Computed values

When a 5-layer stack of BN in Ab Bc Cb Ba Ab stacking (stacking written from the bottom layer up, anion sites capitalized) is calculated with r²SCAN+rVV10 (remark: not checked against measurements), the mean electrostatic potential at layer 2's atoms minus layer 1's (from the bottom) is 142.4 mV, the electron transfer upward from layer 1 to layer 2 is -3.29 ×10¹² cm⁻², the mean electrostatic potential at layer 3's atoms minus layer 2's (from the bottom) is 6.4 mV, the electron transfer upward from layer 2 to layer 3 is 0.01 ×10¹² cm⁻², the mean electrostatic potential at layer 4's atoms minus layer 3's (from the bottom) is 118.8 mV and the electron transfer upward from layer 3 to layer 4 is -3.24 ×10¹² cm⁻².
When 5-layer WSe2 with AbA BaB AcA BaB AbA stacking (stacking written from the bottom layer up, anion sites capitalized) is calculated with rev-vdW-DF2 (remark: not checked against measurements), the mean electrostatic potential at layer 2's atoms minus layer 1's (from the bottom) is 9.2 mV, the mean electrostatic potential at layer 3's atoms minus layer 2's (from the bottom) is -50.4 mV, the mean electrostatic potential at layer 4's atoms minus layer 3's (from the bottom) is 50.4 mV and the mean electrostatic potential at layer 5's atoms minus layer 4's (from the bottom) is -9.2 mV.
We ran LDA on multilayer WS2 (N = 4 layers) in AbA/BcB/CaC/AbA registry (stacking written from the bottom layer up, anion sites capitalized) (remark: not checked against measurements) and found that its mean electrostatic potential at layer 2's atoms minus layer 1's (from the bottom) is -66.6 mV, its mean electrostatic potential at layer 3's atoms minus layer 2's (from the bottom) is -79.0 mV and its mean electrostatic potential at layer 4's atoms minus layer 3's (from the bottom) is -91.1 mV.
When 4-layer MoS2 with AbA CaC AcA CbC stacking (stacking written from the bottom layer up, anion sites capitalized) is calculated with rev-vdW-DF2 with spin-orbit coupling (remark: not checked against measurements), the mean electrostatic potential at layer 2's atoms minus layer 1's (from the bottom) is 69.8 mV, the mean electrostatic potential at layer 3's atoms minus layer 2's (from the bottom) is 0.0 mV and the mean electrostatic potential at layer 4's atoms minus layer 3's (from the bottom) is -69.8 mV.
When a 5-layer stack of InSe in AbbA CaaC AbbA CaaC AbbA stacking (stacking written from the bottom layer up, anion sites capitalized) is calculated with LDA (remark: not checked against measurements), the mean electrostatic potential at layer 2's atoms minus layer 1's (from the bottom) is 37.7 mV, the mean electrostatic potential at layer 3's atoms minus layer 2's (from the bottom) is -16.2 mV, the mean electrostatic potential at layer 4's atoms minus layer 3's (from the bottom) is 16.2 mV and the mean electrostatic potential at layer 5's atoms minus layer 4's (from the bottom) is -37.7 mV.
We ran LDA on a 4-layer-thick MoSe2 film with an AbA–CaC–AcA–CaC stacking pattern (stacking written from the bottom layer up, anion sites capitalized) (remark: not checked against measurements) and found that its mean electrostatic potential at layer 2's atoms minus layer 1's (from the bottom) is 78.7 mV, its mean electrostatic potential at layer 3's atoms minus layer 2's (from the bottom) is 1.0 mV and its mean electrostatic potential at layer 4's atoms minus layer 3's (from the bottom) is -13.6 mV.